{"formula": "Ni6CoPt", "sg": "P-6m2, #187", "xc": "MACE-MPA-0 (machine-learned potential)", "transverse speed of sound in a polycrystal [km/s]": 2.819, "elastic Debye temperature [K]": 414.9}
{"formula": "BaAu2Sn2 (100) surface", "sg": "P4/nmm, #129", "case": "9.5 Å thin film", "xc": "DFT (PBEsol)", "work function [eV]": 3.8}
{"formula": "Ge2As2Te5", "sg": "P-3m1, #164", "case": "Re substituting for Ge, 25% Re substitution", "xc": "rev-vdW-DF2", "lattice constant a [Å]": 4.121, "lattice constant c [Å]": 16.51, "mean distance from the doped site to its 6 nearest neighbours [Å]": 2.746, "change in volume per atom [%]": -2.335}
{"formula": "Zr2Ir3In2", "sg": "R-3m, #166", "case": "neutral vacant Zr site, supercell size: 28 atoms", "xc": "vdW-DF3-opt1", "density of states within about 0.4 eV of the Fermi level [states/eV per atom]": 0.434}
{"formula": "NbRhAu", "sg": "I4mm, #107", "case": "neutral Rh-on-Au antisite, supercell size: 27 atoms", "xc": "hybrid DFT (HSE06)", "density of states within about 0.4 eV of the Fermi level [states/eV per atom]": 0.416}
{"formula": "ordered LaSe0.5S1.5", "sg": "Imm2, #44", "xc": "DFT (r2SCAN)", "hole mass (harmonic mean over directions) [m_e]": 0.698, "energy of mixing from LaSe2 and LaS2 in the Immm structure [meV/atom]": -14.37}
{"formula": "SrCaCu2As2 (11-20) surface", "sg": "P-3m1, #164", "case": "4.2 Å thin film", "xc": "DFT (PBEsol)", "electron affinity [eV]": 2.9}
{"formula": "FePt2Ni5", "sg": "Cmmm", "case": "neutral Pt-on-Ni antisite (site 1 of 3), 32-atom cell", "xc": "DFT (r2SCAN)", "density of states within about 0.4 eV of the Fermi level [states/eV per atom]": 0.886, "spin polarisation near the Fermi level [%]": -62.53, "net spin moment of the cell [μB]": 30.37, "largest spin moment on one atom [μB]": 3.234}
{"formula": "fcc gold", "xc": "DFT (r2SCAN)", "density of states within about 0.4 eV of the Fermi level [states/eV per atom]": 0.270}
{"formula": "Ta5Ti3Si8", "sg": "Cm, #8", "xc": "DFT (r2SCAN)", "density [g/cm³]": 8.836, "mean distance to the nearest neighbour [Å]": 2.481, "lattice constant a [Å]": 9.959, "lattice constant b [Å]": 7.450, "lattice constant c [Å]": 6.449, "β of the conventional cell [°]": 90.01}
{"formula": "Ba3Sr3Ta2N6", "sg": "Pm, #6", "xc": "LAK", "remark": "doubtful", "mean electron mass [electron masses]": 0.81}
{"formula": "MgSnSi2O6", "case": "neutral Mg-on-Si antisite in a sheet, supercell size: 30 atoms", "xc": "DFT (PBEsol)", "remark": "doubtful", "work function [eV]": 4.5}